{"formula": "ordered RuP0.5Sb0.5", "sg": "Pmn2_1, #31", "case": "(100) facet, 4.7 Å film", "xc": "DFT (PBE)", "work function [eV]": 4.59}
{"formula": "ReWSe4", "sg": "P-1, #2", "case": "sheet, 2 layers", "xc": "DFT (PBE)", "remark": "doubtful: the cells may differ in a second way, such as a distortion that only some of them made, so their differences needn't come from the stated change", "work function [eV]": 4.70}
{"formula": "NiCoSi4", "sg": "R-3m, #166", "case": "(11-20) facet, 7.5 Å film", "xc": "DFT-LDA", "work function [eV]": 5.17}
{"formula": "iron monosilicide (FeSi)", "case": "(10-10) film, about 7 Å thick, with Pb for the outermost Si", "xc": "vdW-DF-cx", "work function [eV]": 4.40}
{"formula": "Sn2CuAu", "sg": "P-6m2, #187", "case": "(11-20) facet, 8.5 Å film", "xc": "DFT (PBEsol)", "work function [eV]": 4.51}
{"formula": "W4Mo", "sg": "C2/m", "case": "(110) surface, 12.7 Å film", "xc": "optB88-vdW", "work function [eV]": 4.64}
{"formula": "PbK2PCl", "sg": "Cmmm, #65", "case": "(100) facet, 9.8 Å film", "xc": "r2SCAN meta-GGA", "remark": "doubtful", "work function [eV]": 2.80}
{"formula": "titanium monosilicide (TiSi)", "case": "(100) film, about 10 Å thick", "xc": "DFT (PBEsol)", "work function [eV]": 3.06}
{"formula": "La2Sb", "sg": "I4/mmm, #139", "case": "(100) facet, 9.3 Å film", "xc": "DFT (PBE)", "work function [eV]": 2.83}
{"formula": "NiPdGeSi", "sg": "P2_1/m, #11", "case": "(001) facet, 6.0 Å film", "xc": "DFT (PBEsol)", "work function [eV]": 4.55}
{"formula": "Ga4Na", "case": "(100) film, about 8 Å thick, with Al for the outermost Ga", "xc": "r2SCAN meta-GGA", "work function [eV]": 3.87}
{"formula": "IrGe", "sg": "Pnma, #62", "case": "(001) facet, 9.4 Å film", "xc": "DFT (PBEsol)", "work function [eV]": 4.64}